* rhombohedral Ta6MnAl6 (R-3m): DFT (r2SCAN) average QTAIM atomic volume of Ta 18.3 Å^3, average QTAIM atomic volume of Mn 22.2 Å^3, average QTAIM atomic volume of Al 12.4 Å^3
* monoclinic BaSrPdO3 (C2/m): DFT (r2SCAN) average QTAIM atomic volume of Ba 23.0 Å^3, average QTAIM atomic volume of Sr 16.5 Å^3, average QTAIM atomic volume of Pd 16.7 Å^3, average QTAIM atomic volume of O 13.8 Å^3
* orthorhombic Mo2Rh5Pt (Amm2): DFT (r2SCAN) average QTAIM atomic volume of Mo 12.5 Å^3, average QTAIM atomic volume of Rh 14.4 Å^3, average QTAIM atomic volume of Pt 16.5 Å^3
* FeCoRh4 (P4/mmm): DFT (r2SCAN) average QTAIM atomic volume of Fe 10.0 Å^3, average QTAIM atomic volume of Co 10.3 Å^3, average QTAIM atomic volume of Rh 14.7 Å^3